First-principles data

Crystal  Space group  Theory  Volume per atom [Å³ per atom]
Ba2ScRuO6  Fm-3m  MACE-MPA-0 (machine-learned potential)  13.9